DFT results

formula; symmetry; method; remark; result
TiN(100) (Fm-3m)/PtS2(0001) (P-3m1); -; r²SCAN+rVV10; this method failed a lab check: work of separation; work of separation W_sep 1.12 J/m²
Sc2Si; Pnma, #62; r2SCAN; -; formation energy per atom -0.65 eV per atom
AuPt on top of Al2O3; -; r²SCAN with HSE06 band edges; "a learned potential made the glass; doubtful"; p-type Schottky barrier height 3.21 eV
CuAl(10-1) (C2/m)/NaYS2(0001) (R-3m), coincidence cell 2; -; r²SCAN+rVV10; -; "minimum interfacial distance 2.36 Å; interface dipole potential step ΔV 3.09 eV"
Pnnm Pd2B(010) on Pnma SrCaSi(100); -; r²SCAN+rVV10; -; "minimum interfacial distance 2.38 Å; interface dipole potential step ΔV 2.43 eV"
2D heterostructure ZrSeS/MoSi2N4; -; r²SCAN+rVV10; -; "interlayer binding energy 16.6 meV/Å²; interface spacing 3.31 Å; potential step due to the interface dipole 0.103 eV"
LaAlO3(10-14) (R-3c)/Sb2S3(100) (Pnma) stack; -; r²SCAN+rVV10 with HSE06 band edges; -; "valence-band offset (LaAlO3 minus Sb2S3) -1.95 eV; conduction-band offset (LaAlO3 minus Sb2S3) 1.51 eV"
P-6m2 MoC(11-20) on Pm-3n W(110); -; r²SCAN+rVV10; -; "work of separation W_sep 5.49 J/m²; minimum interfacial distance 1.98 Å; Φ(MoC) − Φ(W) 0.208 eV"
Ac2O3(0001) (P-3m1)/InP(111)A (F-43m), coincidence cell 2; -; r²SCAN+rVV10; -; "work of separation W_sep 1.34 J/m²; minimum interfacial distance 2.21 Å; interface dipole potential step ΔV -1.31 eV"
F-43m InAs(111)A on R-3m Bi2Te3(0001); -; r²SCAN+rVV10; -; "minimum interfacial distance 2.56 Å; interface dipole potential step ΔV 0.0822 eV"
TmMg(100) (Pm-3m)/TiAl3(001) (I4/mmm); -; r²SCAN+rVV10; -; "work of separation W_sep 2.76 J/m²; minimum interfacial distance 2.98 Å; Φ(TmMg) − Φ(TiAl3) -1.11 eV"
P63/mmc MoSe2(0001) on Fm-3m LiF(100); -; r²SCAN+rVV10 with HSE06 band edges; -; "valence-band offset (MoSe2 minus LiF) 4.35 eV; conduction-band offset (MoSe2 minus LiF) -6.09 eV"
Ag(111) (Fm-3m)/MgMoN2(0001) (P63/mmc); -; r²SCAN+rVV10; this method failed a lab check: work of separation; work of separation W_sep 1.75 J/m²
Cr3Si on InGaAs2(110); -; r2SCAN; -; γ_int 2.22 J/m²
BaZnF4(010) (Cmc21)/BaSnO3(110) (Pm-3m), coincidence cell 2; -; r²SCAN+rVV10; -; "work of separation W_sep 1.27 J/m²; minimum interfacial distance 1.91 Å; interface dipole potential step ΔV -0.128 eV"
ScGe(001) (Cmcm)/Te(10-10) (P3121); -; r²SCAN+rVV10; this method failed a lab check: work of separation; work of separation W_sep 1.33 J/m²
Ibam Ba2ZnBi2(011) on P63/m Si3N4(11-20); -; r²SCAN+rVV10; -; "work of separation W_sep 1.85 J/m²; minimum interfacial distance 2.02 Å; interface dipole potential step ΔV -2.10 eV"
Pm-3m PdCu3(110) on Pnnm NiSb2(010); -; r²SCAN+rVV10; -; "work of separation W_sep 2.62 J/m²; minimum interfacial distance 2.49 Å; Φ(PdCu3) − Φ(NiSb2) -0.207 eV"
Nb(111) (Im-3m)/BaCu2S2(001) (Pnma); -; r²SCAN+rVV10; this method failed a lab check: work of separation; work of separation W_sep 3.42 J/m²
Cr/AlGaAs2(110) Schottky contact; -; r²SCAN with HSE06 band edges; "this method failed a lab check: a barrier's change between two contacts on one III–V crystal; this method failed a lab check: a barrier's change between two nitrides or other such compounds on Si or Ge"; "n-type Schottky barrier height 0.519 eV; p-type Schottky barrier height 1.22 eV"
SnO(001) (P4/nmm)/Lu2WO6(100) (P2/c) stack; -; r²SCAN+rVV10 with HSE06 band edges; -; "valence-band offset (SnO minus Lu2WO6) 3.55 eV; conduction-band offset (SnO minus Lu2WO6) -0.951 eV"
Im-3 IrAs3(110) on Fm-3m Mg2Sn(110); -; r²SCAN+rVV10; -; "work of separation W_sep 1.69 J/m²; minimum interfacial distance 2.61 Å; interface dipole potential step ΔV 0.386 eV"
Fm-3m Cu(111) on R-3m Ba3Nb2O8(0001); -; r²SCAN+rVV10; this method failed a lab check: work of separation; work of separation W_sep 0.461 J/m²
TiSi2(010) (Fddd)/SiC(110) (F-43m) stack; -; r²SCAN+rVV10 with HSE06 band edges; this method failed a lab check: a barrier's change between two metals on one substrate; "n-type Schottky barrier height 0.308 eV; p-type Schottky barrier height 1.92 eV"